r2SCAN meta-GGA predicts that La4GaSn3 in Pmm2 has a field gradient Vzz (Ga) of -6.18 ×10²¹ V/m², a field gradient's asymmetry (Ga) of 0.79, a quadrupole coupling size (Ga) of 25.5 MHz and a highest NQR line (Ga) of 14.0 MHz.

r2SCAN meta-GGA gives MgCoRuSi in F-43m a nearest neighbours (Co–Si) of 2.52 Å, a nearest neighbours (Mg–Co) of 2.52 Å and a nearest neighbours (Mg–Ru) of 2.52 Å.